First-principles data

the reaction SiH3CH3* → CH3* + SiH3* on Ni/Si-terminated NiSi(010) (axes b < a < c) by r2SCAN+rVV10//rev-vdW-DF2 (remark: the same calculation in rev-vdW-DF2 missed its lab check) => activation energy from the adsorbed reactant 0.83 eV, transition-state level on the energy profile, with the gas-phase reactant as zero -0.24 eV
elementary step Ru(acac)2(CO)2(ads) → Ru(CH3C(O)CHC(CH2)O)(acac)(CO)2(ads) + H(ads) on C2H5-precovered Ru(0001) (4.4 C2H5/nm²), 1.59 nm² cell, acac: acetylacetonate by rev-vdW-DF2 (remark: this method missed its lab check on clean surfaces' barriers; the layer rearranges into a higher form than its reference, and a lower one may exist; the search may have missed a lower arrangement of the layer) => activation energy from the adsorbed reactant 0.00 eV, coverage-induced shift of the transition-state energy from its clean-surface value, both relative to the gas phase 1.42 eV
the reaction Zn(C2H5)2F* → Zn(C2H5)2* + F* on W(110) by rev-vdW-DF2 (remark: this method missed its lab check; an adsorbate has partly split; further bonds break past the saddle) => activation energy from the adsorbed reactant 0.05 eV
reaction Rh(EtCp)(cod)* → Rh(cyclo[CCH2CH2CHCHCH2CH2CH])(EtCp)* + H* on Rh(211) precovered with 7.3 CO per nm², 1.78 nm² cell, cod: 1,5-cyclooctadiene by rev-vdW-DF2 (remark: this method missed its lab check on clean surfaces' barriers) => activation energy from the adsorbed reactant 0.40 eV, transition-state level on the energy profile, with the gas-phase reactant as zero -1.65 eV, coverage-induced shift of the transition-state energy from its clean-surface value, both relative to the gas phase 1.12 eV
the reaction H2* → 2 H* on Mo(110) precovered with 3.6 PF3 per nm², 1.12 nm² cell by rev-vdW-DF2 (remark: this method missed its lab check on clean surfaces' barriers; it may split as it lands) => activation energy from the adsorbed reactant 0.12 eV
reaction AlCl3* → AlCl2* + Cl* on Al/Ni-terminated NiAl(110) precovered with 3.7 (Cp) per nm², supercell area of 1.64 nm² by rev-vdW-DF2 (remark: this method missed its lab check on clean surfaces' barriers; an adsorbed state may be short-lived; the saddle has no imaginary mode on a rigid slab) => activation energy from the adsorbed reactant 1.17 eV
the reaction Cu(CH3)* → Cu* + CH3* on Al/Cu-terminated η2-CuAl(001) (axes b < c < a) by optB88-vdW//rev-vdW-DF2 (remark: the same calculation in rev-vdW-DF2 missed its lab check) => activation energy from the adsorbed reactant 0.58 eV
reaction Ir(MeCp)* → Ir* + (MeCp)* on Ir(100) by r2SCAN+rVV10//rev-vdW-DF2 (remark: the same calculation in rev-vdW-DF2 missed its lab check) => activation energy from the adsorbed reactant 1.50 eV
dissociation of adsorbed CH2CH into adsorbed C2H2 and H on the Co/Si-terminated CoSi2(110) surface by rev-vdW-DF2 (remark: this method missed its lab check) => activation energy from the adsorbed reactant 0.73 eV
the reaction Hf(NH2)CpCl3* → Hf(NH2)CpCl2* + Cl* on Hf/N-terminated HfN(100) by r2SCAN+rVV10//rev-vdW-DF2 (remark: the same calculation in rev-vdW-DF2 missed its lab check) => activation energy from the adsorbed reactant 0.44 eV
SiBr3I* dissociation to SiBr2I* + Br* over Si-terminated HfSi(210) (lattice constants b < c < a) by rev-vdW-DF2 (remark: this method missed its lab check; an adsorbate has partly split; a pose with a barely broken bond is lower; a lower path, on which other bonds change too, may exist; the barrier may be too low, as DFT didn't follow the whole path; it probably has a faster way to split) => activation energy from the adsorbed reactant 0.19 eV
CH3CH(CH)O* dissociation to CH3CHCH* and O* on C54-phase TiSi2(131) with mixed Si/Ti termination (indexed with a < b < c) by r2SCAN+rVV10//rev-vdW-DF2 (remark: the same calculation in rev-vdW-DF2 missed its lab check) => activation energy from the adsorbed reactant 0.78 eV